SrNiPdSn in P-6m2
functional: PBEsol
D(E) averaged from about 0.2 eV below to about 0.2 eV above EF: 0.588 states/eV per atom

Mg2Sb2O7 in P-1
functional: HSE06
theoretical energy band gap: 3.57 eV